r²SCAN+SOC run on Li2UBr6 (C2/m), (010) surface, 11.7 Å film (remark: doubtful: it includes the strain energy of another functional's geometry) finished: surface energy = 0.07 J/m²
EAM (force field) run on TiPd4Al3 (R-3m), (11-20) surface, 4.3 Å film finished: surface energy = 1.25 J/m²
SevenNet-l3i5 (machine-learned potential) run on hexagonal Ru3Co (0001) (P6_3/mmc, #194), t_film = 8.3 Å finished: surface energy = 2.57 J/m²
PET-MAD-S 1.6 (machine-learned potential) run on monoclinic Pd2Au8Ag (110) (C2/m, #12), t_film = 7.8 Å finished: surface energy = 1.24 J/m²
sX-LDA run on orthorhombic FrAuSe (100) (Cmcm, #63), t_film = 7.3 Å (remark: doubtful: it includes the strain energy of another functional's geometry) finished: surface energy = 0.17 J/m²
DFT (r2SCAN) run on cubic Mg2Sc6O (111) (Fm-3m, #225), t_film = 10.4 Å finished: surface energy = 1.27 J/m²
r²SCAN+SOC run on rhombohedral Pt3B2 (10-10) (R-3c, #167), t_film = 5.1 Å finished: surface energy = 1.35 J/m²
PET-OMat-S (machine-learned potential) run on orthorhombic Ba2HgSb2 (100) (Cmc2_1, #36), t_film = 9.7 Å finished: surface energy = 0.44 J/m²
DFT (r2SCAN) run on orthorhombic Cu2SiS3 (100) (Cmc2_1, #36), t_film = 16.2 Å finished: surface energy = 0.26 J/m²
DFT (r2SCAN) run on tetragonal RhPd5 (110) (P4/mmm, #123), t_film = 3.9 Å finished: surface energy = 1.86 J/m²
PET-OMat-S (machine-learned potential) run on ZrAgZn2 (Fm-3m), (110) surface, 11.3 Å film finished: surface energy = 1.18 J/m²
DFT (PBEsol) run on tetragonal ordered W0.5Mo0.5Ge2 (110) (P4/mmm, #123), t_film = 7.0 Å finished: surface energy = 1.92 J/m²
SOGGA run on monoclinic Zn2WO4 (001) (C2/c, #15), t_film = 8.7 Å (remark: doubtful: it includes the strain energy of another functional's geometry) finished: surface energy = 0.85 J/m²
r²SCAN+SOC run on tetragonal RhPt2Al3 (110) (P4/mmm, #123), t_film = 4.1 Å finished: surface energy = 1.73 J/m²
DFT (PBEsol) run on orthorhombic RbAu2PSe4 (010) (I222, #23), t_film = 4.0 Å finished: surface energy = 0.11 J/m²
EAM (force field) run on rhombohedral Co2Pt2Ni3 (11-20) (R-3m, #166), t_film = 3.9 Å finished: surface energy = 2.48 J/m²
r²SCAN+D3(BJ) run on monoclinic Pt4CuSn (100) (C2/m, #12), t_film = 4.4 Å finished: surface energy = 1.79 J/m²
PET-MAD-S 1.6+D3(BJ) (machine-learned potential) run on InGaSb2 (I-42d), (110) surface, 11.2 Å film finished: surface energy = 0.63 J/m²
HSE12s run on tetragonal Zr2Al3 (110) (P4/m, #83), t_film = 18.7 Å (remark: doubtful: it includes the strain energy of another functional's geometry) finished: surface energy = 2.28 J/m²
hybrid DFT (HSE06) run on hexagonal Au3Ag2Sn3 (10-11) (P6_3/mcm, #193), t_film = 11.2 Å (remark: doubtful: it includes the strain energy of another functional's geometry) finished: surface energy = 0.54 J/m²
PET-OMAD-S (machine-learned potential) run on tetragonal Sc2ZrGa2 (100) (P4/mbm, #127), t_film = 11.4 Å finished: surface energy = 1.62 J/m²
MACE-MPA-0 (machine-learned potential) run on CaNi4Si2 (P42/mnm), (001) surface, 7.2 Å film finished: surface energy = 1.72 J/m²
DFT (r2SCAN) run on orthorhombic MnIr5 (010) (Cmmm, #65), t_film = 11.4 Å (remark: doubtful: it includes the strain energy of another functional's geometry) finished: surface energy = 2.97 J/m²
BEEF-vdW run on B19 VPt (001), t_film = 4.7 Å (remark: doubtful: it includes the strain energy of another functional's geometry) finished: surface energy = 1.93 J/m²